DFT results

B4MnNa (space group Pbam, orthorhombic) | r2SCAN | largest atomic moment 2.53 μB | magnetisation 0.00 T | size of the spin polarisation at Fermi level 0.00 % | lead of parallel spins over the best other order -189.3 meV per magnetic atom
ZnAlNOF6 (space group C2/m) | r2SCAN+rVV10 | shear modulus 32 GPa | Young's modulus 81 GPa
Au3BiLa3Sb3 (space group R3m, rhombohedral) | r2SCAN (remark: without scattering by electrons; metallic, and in good metals electrons carry most of the heat; the lattice part leaves out scattering by electrons, so may be too high) | lattice thermal conductivity along a at 300 K by the Boltzmann equation in r2SCAN 0.87 W/(m K) | lattice thermal conductivity along b at 300 K by the Boltzmann equation in r2SCAN 0.87 W/(m K) | lattice thermal conductivity along c at 300 K by the Boltzmann equation in r2SCAN 0.32 W/(m K) | mean lattice thermal conductivity with one isotope of each element at 300 K by the Boltzmann equation in r2SCAN 0.69 W/(m K) | lattice thermal conductivity in its best direction at 300 K by the Boltzmann equation in r2SCAN 0.87 W/(m K)
HfSnO4 (space group Cmmm), temperature: 300 | HSE06 | lattice thermal conductivity in its best direction at 300 K by the Boltzmann equation in HSE06 47.86 W/(m K) | mean lattice thermal conductivity with one isotope of each element at 300 K by the Boltzmann equation in HSE06 34.44 W/(m K) | share of the heat-carrying phonons' scattering that is by four-phonon collisions at 300 K by the Boltzmann equation in HSE06 3.5 % | free path beyond which half of the heat is carried at 300 K by the Boltzmann equation in HSE06 77.6 nm | lattice thermal conductivity along a at 300 K by the Boltzmann equation in HSE06 28.08 W/(m K) | lattice thermal conductivity along b at 300 K by the Boltzmann equation in HSE06 25.48 W/(m K)
KSbSe2 (space group C2/c, monoclinic), temperature: 600, bands: hse06, doping: 21 | Boltzmann transport at a constant relaxation time (r2SCAN's bands fitted to HSE06's, with spin-orbit coupling) | Seebeck coefficient with 10²¹ electrons per cm³ at 600 K from the bands alone -99 μV/K | conductivity mass with 10²¹ electrons per cm³ at 600 K 0.70 mₑ | complexity factor with 10²¹ electrons per cm³ at 600 K 4.1 | peak power factor with electrons at 600 K for 10 fs 40.4 μW/(cm K²) | peak power factor with electrons at 600 K for 10 fs along the best axis 60.2 μW/(cm K²) | ratio of the best axis's peak power factor with electrons at 600 K to the worst axis's at that doping 31.4
LiVS2 (space group P-3m1) | r2SCANh | computed least direct gap 1.37 eV | density 3.17 g/cm³ | energy above competing phases -46 meV/atom
AsGaSi2Te6 (space group R3, rhombohedral), temperature: 600, bands: hse06, carriers: holes, doping: 19 | r2SCAN's bands fitted to HSE06's (with spin-orbit coupling) | band gap of the bands used, in HSE06 with spin-orbit coupling 0.69 eV
BaMgPdPtO6 (space group P-31m) | r2SCAN | density 6.28 g/cm³ | energy above competing phases 23 meV/atom | cohesive energy 4.67 eV/atom